Task: estimate the r²SCAN result for WNi4Pt4 (space group I4/mmm).
Answer: density of states at the Fermi energy 1.00 per eV per atom

Task: estimate the r²SCAN result for Ga4Pt2PdSr (space group R-3m).
Answer: bulk modulus B0 85 GPa

Task: estimate the r²SCAN result for NiMo5Ti6 (space group Cmmm).
Answer: density of states at the Fermi energy 1.05 per eV per atom

Q: What does r²SCAN+rVV10 give for Ce5SrP6 (space group C2/m)?
A: The magnetic moment per atom is 0.3 μB per atom.

Q: What does HSE06 give for Li2Sn(OH)6·2H2O (space group P21/c)?
A: The calculated bandgap is 6.1 eV.

Q: What does r²SCAN give for Ir2AgGa2 (space group P4/mbm) (remark: metallic, and in good metals electrons carry most of the heat)?
A: The bulk/shear modulus ratio is 3.63, the longitudinal sound velocity is 4.38 km s⁻¹, the S-wave velocity VS is 1.97 km s⁻¹, the average sound velocity is 2.22 km s⁻¹, the characteristic Debye temperature Θ is 266 K and the κ_min is 0.75 W/m·K.

Q: What does r²SCAN+rVV10 shifted to the HSE06 gap give for GaAgGeSe4 (space group I-4)?
A: The n(E ⊥ c) at 589 nm is 3.12 and the RI at 589 nm (along c) is 3.07.

Q: What does HSE06 give for TlAcSe2O8 (space group C2/m)?
A: The calculated minimum direct band gap is 5.42 eV, the calculated band gap including spin-orbit coupling is 5.28 eV and the calculated smallest direct gap including spin–orbit coupling (SOC) is 5.37 eV.

Task: estimate the r²SCAN result for Rh5BaAs3 (space group Cmcm).
Answer: mean ε2 over 800–2500 nm (interband only, no Drude term) 35

Q: What does r²SCAN+rVV10 give for VRhCs2S4 (space group Fddd)?
A: The minimum V–S interatomic distance is 2.19 Å, the minimum Rh–S interatomic distance is 2.33 Å and the minimum Cs–S interatomic distance is 3.50 Å.

Task: estimate the r²SCAN+U result for TiZnMg30O32 (space group P4/mmm).
Answer: Ti NQCC (absolute value) 34.5 MHz and Ti NQR frequency ν_NQR (highest line) 7.39 MHz

Q: What does r²SCAN + SOC give for Ba4B2ON4 (space group Cmce)?
A: The spin splitting of the valence band is 0.00 meV, the valence-band linear Rashba/Dresselhaus spin-splitting coefficient is 0.00 eV Å, the spin-splitting energy ΔE (CB) is 0.00 meV and the spin-splitting coefficient α for conduction electrons is 0.00 eV Å.

Task: estimate the r²SCAN shifted to the HSE06 gap result for Ti3Gd2Na2O10 (space group I4/mmm).
Answer: n(E ⊥ c) at 589 nm 2.16 and RI at 589 nm (along c) 2.19

Q: What does r²SCAN give for Ni2Mg3 (space group R-3)?
A: The optical dielectric constant (real part, 633 nm) is -7.3 and the imaginary permittivity ε″ at 633 nm is 18.

Task: estimate the r²SCAN result for LiIrGe (space group P4/nmm).
Answer: perceptual lightness L* 76, CIELAB a* -4, CIELAB b* -4 and chroma in the CIE L*a*b* colour space 5

Task: estimate the r²SCAN+rVV10 result for AmLi3Br6 (space group C2).
Answer: mh* (7° from a*) 2.2 m₀, hole effective mass along b 4.4 m₀ and hole band mass in a direction inclined at 7° to [001] 14 m₀